DFT results

Calculations on the Mn-Cl complex formed by replacing two Cu atoms with one Mn and one Cl in Cu (Fm-3m) (108-atom host supercell) with r2SCAN yield a Mn–Cl distance in the lowest-energy configuration found of 2.45 angstrom.